Computed values

PBEsol on HSE06 geometries run on wurtzite AlN in P63mc, osmium substituting for aluminum (Os_Al), charge -2, spin 3/2, about C3v symmetry, nucleus: Al with 4 N at 1.83 to 1.92 Å, 3.09 Å from the atom with the most spin, mean of 6 alike (remark: the isotropic part lacks core polarization) finished: isotropic ²⁷Al hyperfine coupling a = -0.59 MHz, axial ²⁷Al hyperfine coupling b (A∥ = a + 2b) = 0.68 MHz